Calculated properties

- MoN in P63/mmc, No. 194, uniaxially strained by +1% along [0001]: DFT-r2SCAN lowest zone-center optical phonon frequency (negative if imaginary) 110.4 1/cm
- YGe3 in Cmcm, +0.8% biaxial strain in the (010) plane: MACE-MPA-0 (machine-learned potential) lowest zone-center optical phonon frequency (negative if imaginary) -30.20 1/cm
- MgHg2S3 in Cc, No. 9, uniaxially strained by +2.4% along [010]: DFT-r2SCAN lowest zone-center optical phonon frequency (negative if imaginary) 22.23 1/cm
- CdCuZn2 in P4/mmm, No. 123: DFT-PBEsol lowest zone-center optical phonon frequency (negative if imaginary) 81.73 1/cm
- Mn2SnSe4 in P2/m, No. 10: DFT-r2SCAN lowest zone-center optical phonon frequency (negative if imaginary) 64.84 1/cm
- Ga3AlSb4 in Cm: MACE-MPA-0 (machine-learned potential) lowest zone-center optical phonon frequency (negative if imaginary) 35.31 1/cm
- TiMo3B4 in Pmm2, No. 25: DFT-PBEsol lowest zone-center optical phonon frequency (negative if imaginary) 164.7 1/cm, λe-ph 0.416, electron mean free path at 300 K 7.227 nm
- ScTiCu4In2 in P4/mmm: PET-OMat-S (machine-learned potential) lowest zone-center optical phonon frequency (negative if imaginary) 44.34 1/cm
- SrCaNI in P-3m1, No. 164: AM05 lowest zone-center optical phonon frequency (negative if imaginary) 48.03 1/cm
- NaScGeO4 in I-4, No. 82: DFT-r2SCAN lowest zone-center optical phonon frequency (negative if imaginary) 150.0 1/cm, mean high-frequency relative permittivity 2.737, n_avg (long-wavelength limit, mean over directions) 1.655, optical anisotropy Δn (ne − no) 0.080
- CoNi2Ga in P4/mmm, No. 123: DFT-HSE06 (remark: doubtful) lowest zone-center optical phonon frequency (negative if imaginary) 179.9 1/cm
- LuScB2O6 in R-3, No. 148, +1% uniaxial deformation along [0001], cell otherwise fixed: DFT-PBEsol lowest zone-center optical phonon frequency (negative if imaginary) 123.1 1/cm
- ZrNbMo2Ge2 in P4mm: PET-OMAD-S (machine-learned potential) lowest zone-center optical phonon frequency (negative if imaginary) 89.22 1/cm
- MgScZr in P3m1, No. 156: HSE12 lowest zone-center optical phonon frequency (negative if imaginary) 101.5 1/cm
- BaMgB2O5 in C2, No. 5: r2SCAN+D3(BJ) lowest zone-center optical phonon frequency (negative if imaginary) 117.3 1/cm, mean high-frequency relative permittivity 2.734, n_avg (long-wavelength limit, mean over directions) 1.654
- Rb3HCl2 in P-3m1, No. 164: GAM lowest zone-center optical phonon frequency (negative if imaginary) 48.20 1/cm, mean high-frequency relative permittivity 2.395, n_avg (long-wavelength limit, mean over directions) 1.548, optical anisotropy Δn (ne − no) -0.001
- MnGa in Cmcm, No. 63: DFT-PBEsol lowest zone-center optical phonon frequency (negative if imaginary) 71.63 1/cm
- Al3PAsSb in Cm, No. 8: DFT-PBEsol lowest zone-center optical phonon frequency (negative if imaginary) 46.39 1/cm
- NbMoSi in Fmmm, No. 69: PET-OMAD-S (machine-learned potential) lowest zone-center optical phonon frequency (negative if imaginary) 132.7 1/cm
- La3P2O in Immm, No. 71: MACE-MPA-0 (machine-learned potential) lowest zone-center optical phonon frequency (negative if imaginary) -58.81 1/cm
- Y4Au3Cd in P4/mmm, No. 123, same cell size and shape as Y4Au3Zn: DFT-PBEsol lowest zone-center optical phonon frequency (negative if imaginary) 43.59 1/cm
- P in P2/m, No. 10, uniaxially strained by +1% along [010]: HSE06+D3(BJ) lowest zone-center optical phonon frequency (negative if imaginary) 144.5 1/cm
- Ge2STeSe2 in Cm, No. 8, same cell size and shape as Si2STeSe2: HSE06+D3(BJ) lowest zone-center optical phonon frequency (negative if imaginary) 65.55 1/cm
- AlBAsSb in Pmm2: BEEF-vdW lowest zone-center optical phonon frequency (negative if imaginary) 84.30 1/cm